Computed values

Formula  Symmetry  Case  Method  Remark  Surface energy [J/m²]
FeB-type titanium monosilicide  -  (001) facet, 4.9 Å thick layer  DFT-LDA  -  2.79
Ti3Ag  Pm-3m  (111) facet, 4.7 Å thick layer  DFT-LDA  doubtful: it includes the strain energy of another functional's geometry  1.99